Calculated properties

We ran r²SCAN on the (10$\bar{1}$0) CuGa$_{6}$Pd$_{2}$ surface (P$\bar{3}$m1) and found that its work function is 4.25 eV. We ran r²SCAN on the (101) surface of Hf4N3 (C2/m) and found that its work function is 3.06 eV. When the (105) surface of CeCo2Si2 (I4/mmm) is calculated with r²SCAN, the work function is 3.57 eV. We ran r²SCAN on the (100) ZnZr$_{3}$ surface (I4/mmm) and found that its work function is 3.58 eV. When the (105) Fe$_{3}$Ni$_{4}$ surface (I4/mmm) is calculated with r²SCAN, the work function is 4.54 eV. We ran r²SCAN on the (10-13) surface of Sc2Zr3N4 (P-3m1) and found that its work function is 2.74 eV. When the (100) rock salt scandium arsenide surface is calculated with r²SCAN, the work function is 4.34 eV. We ran r2SCAN+rVV10 on the (01$\bar{1}$2) Ni$_{2}$O$_{9}$V$_{4}$ surface (P$\bar{3}$c1) and found that its work function is 4.37 eV. We ran r²SCAN on the (100) Au$_{4}$La$_{2}$Pd$_{3}$ surface (Fmmm) and found that its work function is 3.90 eV. We ran r²SCAN on the (170) face of PrRhIn2 intermetallic (#63) and found that its work function is 3.48 eV. When the (110) Cu$_{4}$Sn$_{2}$Sr surface (I4/mcm) is calculated with GGA-PBEsol, the work function is 2.67 eV. When the (010) Au$_{14}$InMg surface (Amm2) is calculated with r²SCAN, the work function is 4.96 eV. We ran r²SCAN on the (201) surface of Ti2Ga5 (P4/mbm) and found that its work function is 4.11 eV. We ran r²SCAN on the (31$\bar{2}$) Fe$_{2}$Pt$_{5}$ surface (C2/c) and found that its work function is 5.17 eV. When the (010) GaNbSi surface (Cmcm) is calculated with r²SCAN, the work function is 4.27 eV. When the (112) RuTi$_{3}$ surface (Immm) is calculated with r²SCAN, the work function is 4.38 eV. When the (101) GeTh$_{2}$ surface (I4/mcm) is calculated with r2SCAN+rVV10, the work function is 3.06 eV. We ran r²SCAN on the (331) InPdY$_{2}$ surface (Fm$\bar{3}$m) and found that its work function is 3.47 eV. When the (103) Bi$_{2}$SrZn surface (I4/mmm) is calculated with r2SCAN+rVV10, the work function is 3.31 eV. We ran r²SCAN on the (010) Ga$_{13}$Nb$_{5}$ surface (Cmmm) and found that its work function is 4.28 eV. We ran r²SCAN on the (010) surface of MnFeGa (Pnma) and found that its work function is 4.43 eV. When the (110) HfRuSb surface (F$\bar{4}$3m) is calculated with r²SCAN, the work function is 4.06 eV. When the (11$\bar{3}$) Ag$_{2}$Au$_{2}$In surface (C2/c) is calculated with r²SCAN, the work function is 4.53 eV. We ran r²SCAN on the (001) Ba$_{3}$Sn$_{2}$ surface (P4/mbm) and found that its work function is 2.32 eV.